Relaxed structures from a DFT study of the reaction O-H* + Ga(NMe2)3 → O-Ga(NMe2)2* + HNMe2 (first ligand exchange) on hydroxylated α-Al2O3(0001), with 15.3 bridging OH per nm²

They can include metastable forms, forms that only their symmetry keeps from distorting, and reference structures, such as a clean host or a free molecule. Many lattices were held, and may come from another functional. Learned potentials proposed many of the starting structures, and made any amorphous part.

A slab (49 Al, 6 C, 1 Ga, 39 H, 3 N and 84 O atoms), relaxed in r2SCAN+rVV10 with the first 35 atoms held:
182
Lattice="12.5758 0 0 -6.2879 10.891 0 0 0 25" pbc="T T F"
Al 0.001 0 6
Al 8.085 1.556 6
Al 3.594 3.112 6
Al -0.897 4.668 6
Al 7.187 6.224 6
Al 2.696 7.78 6
Al -1.796 9.335 6
O 11.002 0.59 6.137
O 1.299 1.069 6.137
O 3.871 1.453 6.137
O 6.511 2.146 6.137
O 9.383 2.625 6.137
O -0.621 3.009 6.137
O 2.019 3.702 6.137
O 4.892 4.181 6.137
O 7.464 4.565 6.137
O -2.472 5.258 6.137
O 0.401 5.737 6.137
O 2.972 6.121 6.137
O 5.612 6.814 6.137
O -4.091 7.293 6.137
O -1.519 7.677 6.137
O 1.121 8.369 6.137
O 3.994 8.848 6.137
O 6.565 9.233 6.137
O -3.37 9.925 6.137
O -0.498 10.404 6.137
O 2.074 10.788 6.137
Al 5.39 1.038 7.002
Al 0.899 2.594 7.002
Al 8.984 4.149 7.002
Al 4.492 5.705 7.002
Al 0.001 7.261 7.002
Al -4.49 8.817 7.002
Al 3.594 10.373 7.002
Al 2.695 0.519 7.278
Al 10.78 2.076 7.281
Al 6.289 3.631 7.278
Al 1.797 5.186 7.281
Al -2.693 6.741 7.279
Al 5.392 8.298 7.278
Al 0.898 9.854 7.278
O 4.272 0.068 8.271
O 6.79 0.558 8.277
O 9.596 0.929 8.281
O -0.217 1.621 8.279
O 2.295 2.115 8.276
O 5.105 2.488 8.276
O 7.87 3.178 8.276
O 10.382 3.67 8.278
O 0.616 4.043 8.276
O 3.378 4.734 8.277
O 5.89 5.225 8.275
O 8.702 5.598 8.277
O -1.113 6.291 8.278
O 1.397 6.788 8.282
O 4.212 7.158 8.277
O 6.972 7.844 8.278
O -3.093 8.336 8.275
O -0.28 8.711 8.279
O 2.481 9.401 8.28
O 4.989 9.892 8.28
O -4.775 10.265 8.276
Al 7.19 6.218 9.15
Al 2.702 7.778 9.144
Al -1.8 9.335 9.143
Al 8.085 1.559 9.151
Al 3.59 3.112 9.151
Al -0.894 4.668 9.152
Al -6.285 10.889 9.15
Al 5.381 1.047 9.598
Al 0.897 2.594 9.611
Al 8.984 4.147 9.608
Al 4.492 5.7 9.607
Al 0.003 7.262 9.613
Al -4.495 8.812 9.607
Al 3.594 10.371 9.607
O 2.968 6.342 10.443
O -0.707 10.298 10.43
O 8.367 0.099 10.478
O 11.184 0.474 10.467
O 1.11 0.958 10.46
O 3.866 1.676 10.457
O 6.7 2.031 10.452
O 9.196 2.512 10.461
O -0.622 3.231 10.463
O 2.202 3.59 10.465
O 4.708 4.071 10.459
O 7.466 4.783 10.461
O -2.287 5.142 10.466
O 0.213 5.628 10.457
O 5.805 6.694 10.456
O 8.303 7.183 10.463
O -1.514 7.901 10.465
O 1.316 8.29 10.48
O 3.796 8.745 10.484
O 6.561 9.451 10.456
O -3.191 9.806 10.463
Al 0.845 9.871 11.34
Al 2.693 0.513 11.384
Al 10.783 2.071 11.385
Al 6.291 3.622 11.384
Al 1.795 5.185 11.412
Al -2.689 6.737 11.387
Al 5.403 8.284 11.383
Al 12.555 0.01 11.718
Al 8.062 1.56 11.725
Al 3.571 3.129 11.716
Al -0.917 4.685 11.72
Al 7.172 6.235 11.718
Al 2.689 7.758 11.702
Al -1.822 9.349 11.713
O 6.937 0.413 12.532
O 1.534 6.674 12.543
O 4.237 7.292 12.535
H 4.811 0.619 12.613
O 9.603 1.108 12.577
O -0.421 1.533 12.62
O 2.443 1.992 12.597
O 5.113 2.648 12.565
O 7.66 3.083 12.628
O -2.039 3.55 12.612
O 0.616 4.214 12.58
O 3.17 4.64 12.62
O 6.051 5.099 12.608
O 8.715 5.764 12.567
O -1.31 6.214 12.62
H -0.539 6.811 12.619
O 6.767 7.755 12.619
O -2.933 8.218 12.611
O -0.264 8.923 12.582
O 5.13 9.761 12.581
O -4.769 10.425 12.561
O -2.217 10.877 12.613
H 0.335 2.146 12.653
H 8.415 3.699 12.651
H 3.905 5.277 12.657
H 7.515 8.378 12.654
H 3.153 9.881 12.696
O 2.389 9.268 12.812
H 2.823 1.717 13.435
H -1.619 3.268 13.431
H 6.453 4.815 13.433
H -2.52 7.934 13.432
H -0.165 9.378 13.435
H 6.944 0.132 13.469
H 9.698 1.479 13.456
H 5.265 2.939 13.466
H 0.787 4.544 13.465
H 8.874 6.035 13.472
H 1.795 6.666 13.508
H 4.434 7.45 13.46
H 5.426 9.475 13.451
H -4.612 10.672 13.473
H 10.846 0.217 14.378
Ga 2.187 9.033 14.803
H -0.032 6.838 14.974
H 8.131 0.995 15.134
N 2.049 7.156 15.119
N 0.641 10.145 15.102
H 3.31 5.466 15.161
H -0.881 8.699 15.347
C 4.477 10.858 15.433
H 0.903 5.429 15.471
H 4.127 7.02 15.471
H 6.455 1.241 15.634
C 3.21 6.449 15.646
C 0.822 6.524 15.578
N 3.78 9.607 15.64
C 7.304 0.542 15.687
H -1.35 10.354 15.749
C -0.528 9.626 15.804
H 5.505 10.789 15.827
H 10.297 0.82 15.965
H 0.596 6.715 16.641
H 7.606 0.467 16.744
H 3.143 6.281 16.733
H -0.337 9.42 16.871
C 3.751 9.313 17.064
H 3.144 8.43 17.281
H 4.766 9.119 17.448
H 3.343 10.151 17.659

A slab (49 Al, 4 C, 1 Ga, 32 H, 2 N and 84 O atoms), relaxed in r2SCAN+rVV10 with the first 35 atoms held:
172
Lattice="12.5758 0 0 -6.2879 10.891 0 0 0 25" pbc="T T F"
Al 0.001 0 6
Al 8.085 1.556 6
Al 3.594 3.112 6
Al -0.897 4.668 6
Al 7.187 6.224 6
Al 2.696 7.78 6
Al -1.796 9.335 6
O 11.002 0.59 6.137
O 1.299 1.069 6.137
O 3.871 1.453 6.137
O 6.511 2.146 6.137
O 9.383 2.625 6.137
O -0.621 3.009 6.137
O 2.019 3.702 6.137
O 4.892 4.181 6.137
O 7.464 4.565 6.137
O -2.472 5.258 6.137
O 0.401 5.737 6.137
O 2.972 6.121 6.137
O 5.612 6.814 6.137
O -4.091 7.293 6.137
O -1.519 7.677 6.137
O 1.121 8.369 6.137
O 3.994 8.848 6.137
O 6.565 9.233 6.137
O -3.37 9.925 6.137
O -0.498 10.404 6.137
O 2.074 10.789 6.137
Al 5.391 1.038 7.002
Al 0.899 2.594 7.002
Al 8.984 4.149 7.002
Al 4.492 5.705 7.002
Al 0.001 7.261 7.002
Al -4.491 8.817 7.002
Al 3.594 10.373 7.002
Al 2.695 0.519 7.28
Al 10.78 2.073 7.279
Al 6.29 3.631 7.277
Al 1.798 5.188 7.278
Al -2.695 6.743 7.277
Al 5.39 8.299 7.28
Al 0.901 9.854 7.277
O 4.277 0.069 8.281
O 6.788 0.558 8.276
O 9.6 0.931 8.276
O -0.211 1.621 8.276
O 2.298 2.119 8.284
O 5.109 2.489 8.283
O 7.869 3.176 8.278
O 10.377 3.671 8.27
O 0.621 4.045 8.282
O 3.381 4.73 8.28
O 5.888 5.222 8.278
O 8.698 5.598 8.276
O -1.118 6.291 8.272
O 1.397 6.784 8.274
O 4.208 7.152 8.277
O 6.972 7.847 8.276
O -3.093 8.34 8.274
O -0.284 8.713 8.277
O 2.477 9.401 8.277
O 4.992 9.894 8.274
O -4.772 10.269 8.278
Al 8.09 1.551 9.148
Al 3.599 3.113 9.149
Al -0.905 4.665 9.142
Al 7.187 6.224 9.147
Al -1.798 9.334 9.149
Al 0.001 -0.001 9.152
Al 2.696 7.78 9.159
Al 5.393 1.033 9.606
Al 0.898 2.597 9.612
Al 8.98 4.148 9.605
Al 4.493 5.71 9.607
Al -0.007 7.271 9.596
Al -4.495 8.817 9.607
Al 3.594 10.365 9.609
O -0.635 3.228 10.435
O 0.191 5.638 10.435
O 2.96 6.318 10.449
O 5.81 6.701 10.45
O 8.362 0.118 10.459
O 11.19 0.477 10.46
O 1.119 0.97 10.467
O 3.87 1.675 10.461
O 6.7 2.029 10.46
O 9.195 2.517 10.461
O 2.226 3.605 10.49
O 4.702 4.081 10.491
O 7.463 4.786 10.461
O -2.291 5.139 10.463
O 8.306 7.185 10.457
O -1.522 7.901 10.456
O 1.305 8.243 10.469
O 3.8 8.734 10.451
O 6.566 9.461 10.459
O -3.183 9.811 10.464
O -0.68 10.295 10.463
Al 1.739 5.218 11.332
Al 2.698 0.508 11.383
Al 10.782 2.069 11.378
Al 6.307 3.623 11.374
Al -2.688 6.733 11.381
Al 5.387 8.303 11.393
Al 0.911 9.84 11.382
Al 12.557 0.02 11.725
Al 8.068 1.569 11.717
Al 3.584 3.1 11.72
Al -0.913 4.672 11.712
Al 7.168 6.255 11.708
Al 2.676 7.765 11.746
Al -1.811 9.346 11.715
O 5.139 2.633 12.546
O 0.649 4.193 12.487
O 4.253 7.353 12.503
O 6.947 0.434 12.61
H 4.841 0.584 12.632
O 9.608 1.103 12.562
O -0.417 1.55 12.616
O 2.467 1.998 12.628
H 0.326 2.18 12.621
O 7.664 3.098 12.621
O -2.036 3.551 12.607
H 8.422 3.709 12.649
H 4.198 5.126 12.637
O 6.031 5.115 12.6
O 8.702 5.764 12.564
O -1.309 6.202 12.611
H -0.548 6.81 12.632
O 6.779 7.771 12.615
O -2.933 8.214 12.606
H 7.534 8.384 12.64
O -0.269 8.866 12.564
O 2.272 9.31 12.622
O 5.135 9.795 12.594
H 3.05 9.898 12.641
O -4.759 10.439 12.561
O -2.211 10.871 12.622
O 1.641 6.594 12.659
O 3.346 4.637 12.775
H 7.369 0.134 13.421
H 2.88 1.668 13.431
H -1.632 3.266 13.432
H 6.422 4.84 13.435
H -2.529 7.925 13.429
H 5.442 9.46 13.44
H 9.782 1.362 13.467
H 5.356 2.808 13.462
H 0.761 4.259 13.482
H 8.855 6.047 13.467
H 4.386 7.239 13.475
H -0.11 9.144 13.467
H -4.605 10.681 13.475
Ga 2.436 5.78 14.095
N 1.234 4.651 15.035
N 3.802 6.684 15.049
H -0.306 6.072 15.07
H 2.805 8.528 15.062
H 2.665 3.144 15.312
H 4.904 4.924 15.356
C 0.14 5.316 15.724
C 3.395 7.9 15.737
C 1.818 3.594 15.839
C 4.655 5.855 15.879
H 1.081 2.798 16.028
H -0.652 4.593 15.976
H 4.282 8.478 16.044
H 5.6 6.375 16.1
H 0.449 5.797 16.667
H 2.806 7.71 16.653
H 2.18 3.944 16.821
H 4.199 5.582 16.847

A slab (49 Al, 4 C, 1 Ga, 32 H, 2 N and 84 O atoms), relaxed in r2SCAN+rVV10 with the first 35 atoms held:
172
Lattice="12.5758 0 0 -6.2879 10.891 0 0 0 25" pbc="T T F"
Al 0.001 0 6
Al 8.085 1.556 6
Al 3.594 3.112 6
Al -0.897 4.668 6
Al 7.187 6.224 6
Al 2.696 7.78 6
Al -1.796 9.335 6
O 11.002 0.59 6.137
O 1.299 1.069 6.137
O 3.871 1.453 6.137
O 6.511 2.146 6.137
O 9.383 2.625 6.137
O -0.621 3.009 6.137
O 2.019 3.702 6.137
O 4.892 4.181 6.137
O 7.464 4.565 6.137
O -2.472 5.258 6.137
O 0.401 5.737 6.137
O 2.972 6.121 6.137
O 5.612 6.814 6.137
O -4.091 7.293 6.137
O -1.519 7.677 6.137
O 1.121 8.369 6.137
O 3.994 8.848 6.137
O 6.565 9.233 6.137
O -3.37 9.925 6.137
O -0.498 10.404 6.137
O 2.074 10.789 6.137
Al 5.391 1.038 7.002
Al 0.899 2.594 7.002
Al 8.984 4.149 7.002
Al 4.492 5.705 7.002
Al 0.001 7.261 7.002
Al -4.491 8.817 7.002
Al 3.594 10.373 7.002
Al 2.696 0.521 7.28
Al 10.78 2.074 7.277
Al 6.287 3.63 7.278
Al 1.8 5.185 7.28
Al -2.695 6.742 7.276
Al 5.391 8.299 7.278
Al 0.9 9.856 7.278
O 4.282 0.066 8.283
O 6.789 0.558 8.28
O 9.6 0.932 8.275
O -0.213 1.621 8.275
O 2.298 2.114 8.278
O 5.109 2.488 8.281
O 7.867 3.177 8.278
O 10.376 3.671 8.268
O 0.617 4.047 8.278
O 3.375 4.732 8.286
O 5.885 5.224 8.273
O 8.696 5.6 8.271
O -1.114 6.292 8.277
O 1.397 6.786 8.278
O 4.203 7.151 8.28
O 6.972 7.849 8.272
O -3.088 8.339 8.276
O -0.278 8.711 8.284
O 2.476 9.402 8.28
O 4.993 9.896 8.273
O -4.769 10.269 8.276
Al 8.087 1.556 9.15
Al -0.903 4.663 9.142
Al 7.181 6.224 9.137
Al 2.694 7.78 9.148
Al -1.792 9.335 9.147
Al 0.006 0.001 9.153
Al 3.598 3.102 9.168
Al 5.391 1.039 9.615
Al 0.891 2.59 9.606
Al 8.973 4.149 9.602
Al 4.48 5.704 9.612
Al 0.002 7.263 9.601
Al -4.487 8.827 9.601
Al 3.601 10.379 9.603
O -0.64 3.234 10.432
O -2.294 5.149 10.448
O 5.803 6.709 10.444
O 8.304 7.188 10.439
O 3.818 8.742 10.44
O 8.369 0.126 10.455
O 11.192 0.482 10.461
O 1.118 0.969 10.463
O 3.882 1.68 10.472
O 6.694 2.034 10.473
O 9.191 2.522 10.46
O 2.208 3.576 10.464
O 4.694 4.081 10.476
O 7.457 4.791 10.451
O 0.207 5.651 10.465
O 2.941 6.333 10.477
O -1.512 7.899 10.471
O 1.309 8.242 10.494
O 6.576 9.468 10.45
O -3.171 9.818 10.46
O -0.664 10.289 10.479
Al 2.709 0.53 11.385
Al 10.779 2.076 11.38
Al 6.282 3.641 11.389
Al 1.765 5.129 11.368
Al -2.716 6.736 11.365
Al 5.422 8.315 11.385
Al 0.939 9.851 11.371
Al -0.013 0.03 11.73
Al 8.06 1.587 11.72
Al -0.941 4.688 11.706
Al 7.177 6.256 11.693
Al 2.77 7.791 11.706
Al -1.805 9.348 11.707
Al 3.567 3.186 11.771
O 0.572 4.254 12.521
O 8.694 5.76 12.545
O 6.956 0.416 12.615
H 4.844 0.599 12.642
O 9.599 1.106 12.564
O -0.425 1.557 12.615
O 2.472 1.991 12.621
H 0.312 2.194 12.642
O 5.114 2.68 12.585
O 7.644 3.105 12.624
O 10.512 3.557 12.595
O 3.117 4.696 12.637
O 6.018 5.156 12.563
O -1.386 6.203 12.622
H 4.558 6.424 12.577
H -0.739 6.916 12.635
O 4.29 7.36 12.56
O 6.808 7.784 12.586
O -2.951 8.232 12.58
H 7.565 8.394 12.61
O -0.255 8.827 12.629
O 2.306 9.311 12.594
O 5.134 9.784 12.575
H 3.061 9.926 12.649
O -4.753 10.449 12.559
O -2.188 10.862 12.63
H 8.397 3.722 12.658
O 1.67 6.739 12.804
H 0.928 7.336 13.01
H 7.401 0.151 13.427
H 2.885 1.672 13.428
H -1.65 3.298 13.424
H -2.642 7.966 13.449
H 5.396 9.423 13.427
H 9.781 1.373 13.466
H 5.336 2.909 13.488
H 0.665 4.389 13.529
H 6.31 4.948 13.454
H 8.87 5.998 13.456
H -0.192 9.289 13.472
H -4.61 10.692 13.474
Ga 2.621 5.602 14.152
H 5.726 6.67 14.804
N 1.117 4.758 15
H 3.962 8.457 14.957
H -0.047 6.501 15.139
H 2.1 2.918 15.199
H 5.292 5.026 15.366
N 3.702 6.391 15.443
C 5.115 6.098 15.525
H 2.381 8.021 15.618
C 3.452 7.799 15.683
C 1.506 3.611 15.805
C 0.287 5.669 15.769
H -0.617 5.158 16.133
H 0.618 3.063 16.155
H 5.489 6.331 16.534
H 0.807 6.084 16.649
H 2.097 3.889 16.694
H 3.788 8.079 16.693

A slab (49 Al, 4 C, 1 Ga, 32 H, 2 N and 84 O atoms), relaxed in r2SCAN+rVV10 with the first 35 atoms held:
172
Lattice="12.5758 0 0 -6.2879 10.891 0 0 0 25" pbc="T T F"
Al 0.001 0 6
Al 8.085 1.556 6
Al 3.594 3.112 6
Al -0.897 4.668 6
Al 7.187 6.224 6
Al 2.696 7.78 6
Al -1.796 9.335 6
O 11.002 0.59 6.137
O 1.299 1.069 6.137
O 3.871 1.453 6.137
O 6.511 2.146 6.137
O 9.383 2.625 6.137
O -0.621 3.009 6.137
O 2.019 3.702 6.137
O 4.892 4.181 6.137
O 7.464 4.565 6.137
O -2.472 5.258 6.137
O 0.401 5.737 6.137
O 2.972 6.121 6.137
O 5.612 6.814 6.137
O -4.091 7.293 6.137
O -1.519 7.677 6.137
O 1.121 8.369 6.137
O 3.994 8.848 6.137
O 6.565 9.233 6.137
O -3.37 9.925 6.137
O -0.498 10.404 6.137
O 2.074 10.789 6.137
Al 5.391 1.038 7.002
Al 0.899 2.594 7.002
Al 8.984 4.149 7.002
Al 4.492 5.705 7.002
Al 0.001 7.261 7.002
Al -4.491 8.817 7.002
Al 3.594 10.373 7.002
Al 2.698 0.521 7.28
Al 10.779 2.076 7.279
Al 6.287 3.629 7.28
Al 1.796 5.184 7.279
Al -2.693 6.742 7.276
Al 5.389 8.299 7.277
Al 0.899 9.855 7.279
O 4.278 0.068 8.279
O 6.79 0.558 8.276
O 9.6 0.93 8.279
O -0.217 1.623 8.278
O 2.295 2.116 8.283
O 5.105 2.487 8.279
O 7.867 3.178 8.278
O 10.378 3.671 8.274
O 0.614 4.04 8.277
O 3.374 4.73 8.28
O 5.884 5.229 8.278
O 8.698 5.602 8.269
O -1.116 6.29 8.274
O 1.396 6.777 8.274
O 4.203 7.155 8.277
O 6.97 7.848 8.278
O -3.09 8.342 8.276
O -0.28 8.711 8.272
O 2.489 9.399 8.283
O 4.993 9.891 8.285
O -4.77 10.27 8.273
Al 0.008 0.009 9.148
Al -0.899 4.666 9.147
Al 7.188 6.222 9.138
Al 2.688 7.769 9.145
Al -1.783 9.337 9.149
Al 8.085 1.553 9.152
Al 3.592 3.106 9.169
Al 5.386 1.043 9.613
Al 0.893 2.601 9.615
Al 8.974 4.149 9.603
Al 4.474 5.694 9.599
Al 0.001 7.253 9.608
Al -4.471 8.825 9.593
Al 3.591 10.369 9.61
O 7.454 4.8 10.444
O 0.197 5.613 10.447
O 1.317 8.267 10.435
O 6.589 9.479 10.437
O 8.366 0.117 10.463
O 11.186 0.47 10.471
O 1.107 0.969 10.468
O 3.869 1.68 10.47
O 6.693 2.035 10.464
O 9.19 2.518 10.458
O -0.638 3.226 10.46
O 2.193 3.589 10.487
O 4.685 4.072 10.46
O -2.301 5.149 10.455
O 2.964 6.328 10.47
O 5.772 6.726 10.461
O 8.299 7.192 10.451
O -1.515 7.904 10.456
O 3.822 8.715 10.49
O -3.178 9.817 10.462
O -0.677 10.299 10.462
Al 5.449 8.354 11.308
Al 2.699 0.521 11.384
Al 10.767 2.071 11.386
Al 6.274 3.641 11.389
Al 1.767 5.164 11.428
Al -2.688 6.75 11.379
Al 0.913 9.843 11.382
Al 12.552 0.033 11.73
Al 8.055 1.584 11.72
Al -0.952 4.684 11.708
Al 7.196 6.241 11.702
Al 2.665 7.755 11.708
Al -1.809 9.36 11.716
Al 3.558 3.155 11.76
H 4.678 6.421 12.299
O 6.009 5.157 12.499
O 1.469 6.676 12.512
O 6.954 0.427 12.607
H 4.819 0.608 12.649
O 9.594 1.098 12.567
O -0.441 1.539 12.637
O 2.444 1.971 12.615
O 5.111 2.675 12.581
O 7.638 3.103 12.614
O 10.501 3.551 12.599
O 0.553 4.202 12.59
O 8.717 5.774 12.554
O -1.326 6.217 12.611
H -0.556 6.814 12.598
O 6.751 7.769 12.579
O -2.94 8.229 12.599
H 7.495 8.397 12.636
O -0.27 8.885 12.565
O 2.301 9.277 12.62
O 5.124 9.738 12.564
H 3.06 9.889 12.638
O -4.776 10.42 12.56
O -2.216 10.875 12.626
H 0.305 2.165 12.67
H 8.377 3.734 12.669
O 3.092 4.612 12.685
O 4.167 7.148 12.739
H 7.361 0.155 13.435
H 2.852 1.675 13.434
H -1.664 3.285 13.426
H -2.535 7.928 13.417
H 5.432 9.389 13.405
H 9.757 1.392 13.465
H 5.354 2.936 13.472
H 0.703 4.531 13.478
H 5.951 4.992 13.481
H 8.865 5.994 13.473
H 1.5 6.58 13.506
H -0.117 9.167 13.468
H -4.602 10.67 13.468
Ga 3.633 5.718 14.018
H 6.124 6.99 14.944
N 5.166 5.125 14.99
H 2.66 8.351 15.013
N 2.147 6.318 15.053
H 4.291 3.253 15.409
H 1.56 4.333 15.455
C 5.92 6.181 15.653
C 2.257 7.61 15.71
C 4.92 4.011 15.892
C 1.561 5.321 15.933
H 6.886 5.792 16.011
H 1.263 7.962 16.031
H 5.867 3.529 16.177
H 0.518 5.578 16.174
H 5.397 6.601 16.53
H 2.893 7.585 16.612
H 4.414 4.311 16.825
H 2.098 5.217 16.891

A slab (49 Al, 4 C, 1 Ga, 32 H, 2 N and 84 O atoms), relaxed in r2SCAN+rVV10 with the first 35 atoms held:
172
Lattice="12.5758 0 0 -6.2879 10.891 0 0 0 25" pbc="T T F"
Al 0.001 0 6
Al 8.085 1.556 6
Al 3.594 3.112 6
Al -0.897 4.668 6
Al 7.187 6.224 6
Al 2.696 7.78 6
Al -1.796 9.335 6
O 11.002 0.59 6.137
O 1.299 1.069 6.137
O 3.871 1.453 6.137
O 6.511 2.146 6.137
O 9.383 2.625 6.137
O -0.621 3.009 6.137
O 2.019 3.702 6.137
O 4.892 4.181 6.137
O 7.464 4.565 6.137
O -2.472 5.258 6.137
O 0.401 5.737 6.137
O 2.972 6.121 6.137
O 5.612 6.814 6.137
O -4.091 7.293 6.137
O -1.519 7.677 6.137
O 1.121 8.369 6.137
O 3.994 8.848 6.137
O 6.565 9.233 6.137
O -3.37 9.925 6.137
O -0.498 10.404 6.137
O 2.074 10.788 6.137
Al 5.39 1.038 7.002
Al 0.899 2.594 7.002
Al 8.984 4.149 7.002
Al 4.492 5.705 7.002
Al 0.001 7.261 7.002
Al -4.49 8.817 7.002
Al 3.594 10.373 7.002
Al 2.695 0.519 7.28
Al 10.78 2.073 7.279
Al 6.29 3.631 7.278
Al 1.798 5.189 7.278
Al -2.695 6.743 7.276
Al 5.39 8.299 7.281
Al 0.9 9.854 7.278
O 4.276 0.069 8.281
O 6.787 0.558 8.276
O 9.6 0.931 8.277
O -0.212 1.621 8.276
O 2.298 2.12 8.284
O 5.109 2.489 8.283
O 7.869 3.176 8.279
O 10.377 3.67 8.27
O 0.621 4.045 8.282
O 3.381 4.73 8.28
O 5.889 5.221 8.279
O 8.698 5.598 8.276
O -1.118 6.291 8.272
O 1.397 6.784 8.274
O 4.208 7.152 8.277
O 6.972 7.847 8.277
O -3.094 8.34 8.275
O -0.284 8.713 8.277
O 2.477 9.401 8.277
O 4.992 9.894 8.275
O -4.772 10.269 8.279
Al 8.09 1.551 9.149
Al -0.906 4.665 9.142
Al 7.187 6.223 9.147
Al -1.799 9.334 9.149
Al 0.001 -0.001 9.152
Al 3.599 3.112 9.15
Al 2.696 7.78 9.159
Al 5.393 1.033 9.606
Al 0.898 2.598 9.612
Al 8.98 4.147 9.606
Al 4.492 5.71 9.608
Al -0.008 7.271 9.597
Al -4.495 8.816 9.608
Al 3.594 10.365 9.61
O -0.635 3.228 10.436
O 0.191 5.638 10.436
O 2.96 6.318 10.45
O 8.362 0.118 10.459
O 11.191 0.476 10.46
O 1.118 0.97 10.467
O 3.87 1.676 10.461
O 6.7 2.029 10.461
O 9.195 2.517 10.462
O 2.226 3.605 10.49
O 4.702 4.081 10.492
O 7.463 4.786 10.461
O -2.291 5.139 10.463
O 5.81 6.7 10.45
O 8.306 7.185 10.458
O -1.523 7.901 10.456
O 1.305 8.242 10.469
O 3.8 8.734 10.452
O 6.566 9.461 10.46
O -3.184 9.811 10.464
O -0.681 10.295 10.464
Al 1.738 5.217 11.333
Al 2.697 0.508 11.383
Al 10.782 2.069 11.379
Al 6.307 3.622 11.375
Al -2.688 6.733 11.382
Al 5.387 8.302 11.393
Al 0.911 9.84 11.381
Al 12.557 0.02 11.725
Al 8.067 1.568 11.719
Al 3.584 3.101 11.721
Al -0.913 4.671 11.713
Al 7.168 6.254 11.709
Al 2.676 7.764 11.746
Al -1.812 9.346 11.716
O 5.139 2.633 12.546
O 0.649 4.194 12.488
O 4.253 7.352 12.504
O 6.946 0.433 12.611
H 4.841 0.584 12.631
O 9.608 1.1 12.56
O -0.417 1.55 12.616
O 2.468 1.998 12.629
H 0.326 2.18 12.62
O 7.663 3.097 12.622
O -2.036 3.55 12.608
H 8.422 3.709 12.649
H 4.2 5.126 12.639
O 6.031 5.115 12.601
O 8.703 5.763 12.564
O -1.309 6.202 12.611
H -0.548 6.811 12.632
O 6.779 7.771 12.616
O -2.934 8.214 12.606
H 7.534 8.383 12.641
O -0.27 8.866 12.563
O 2.271 9.31 12.622
O 5.135 9.794 12.596
H 3.049 9.897 12.64
O -4.759 10.44 12.563
O -2.211 10.871 12.622
O 1.64 6.594 12.659
O 3.348 4.638 12.778
H 7.368 0.133 13.422
H 2.881 1.666 13.431
H -1.635 3.266 13.434
H 6.421 4.84 13.436
H -2.532 7.927 13.431
H 5.448 9.456 13.439
H 9.787 1.345 13.468
H 5.356 2.804 13.462
H 0.764 4.256 13.484
H 8.859 6.042 13.467
H 4.385 7.245 13.476
H -0.11 9.141 13.467
H -4.608 10.687 13.476
Ga 2.435 5.78 14.095
N 1.235 4.646 15.033
H 2.769 8.531 15.039
H -0.313 6.058 15.067
N 3.788 6.698 15.056
H 2.668 3.14 15.304
H 4.899 4.949 15.404
C 0.139 5.307 15.722
C 3.364 7.919 15.726
C 1.815 3.582 15.83
C 4.623 5.88 15.915
H 1.08 2.781 16.002
H -0.649 4.579 15.976
H 4.242 8.511 16.028
H 5.555 6.41 16.163
H 2.774 7.733 16.641
H 0.446 5.791 16.665
H 2.168 3.921 16.819
H 4.139 5.606 16.869
